First-principles data

Crystal, Space group, Case, Method, Remark, Result
Ga2O3, C2/m, "slip by [001] on (100), between atomic planes 1.82 Å apart, axes b < c < a", PBEsol on r2SCAN geometries, not checked against measurements, "unstable stacking energy, atoms relaxed only perpendicular to the fault plane 1433 mJ/m²"
TiSi2, Fddd, "slip by 1/2[1-10] on (001), between atomic planes 2.13 Å apart, axes b < a < c", RPBE on r2SCAN geometries, not checked against measurements, "unstable stacking-fault energy, also relaxed sideways 1188 mJ/m²"
NiSi2, Fm-3m, "slip by [100] on (001), between atomic planes 1.39 Å apart, under 3% tensile strain along the plane's normal, counting the work against that constant stress", DFT-r2SCAN, not checked against measurements, "unstable stacking energy, atoms relaxed only perpendicular to the fault plane 1605 mJ/m²; u_max/u_slip on the γ-line, with relaxation only perpendicular to the slip plane 0.42; theoretical shear strength from the maximum slope of the γ-surface slip path, with relaxation only perpendicular to the slip plane 14.32 GPa"
AlSb, F-43m, "slip by 1/2[1-10] on (111), in the shuffle set, under 2% compressive biaxial strain in the plane", LDA on r2SCAN geometries, not checked against measurements, "unstable stacking energy, atoms relaxed only perpendicular to the fault plane 780 mJ/m²"